Simulation summary

| Formula | Space group | Theory | Remark | Result | measured |
|---|---|---|---|---|---|
| CuAu-ordered Ga2AsP | - | PBEsol | without LO-TO splitting | ω_max(Γ) 343 1/cm | - |
| Zn2SeTe | P-4m2 | GW (G₀W₀@PBE) | - | calculated direct gap E_g,dir 1.806 eV | ZnSe0.5Te0.5 (alloy, F-43m): band gap 2.3 eV |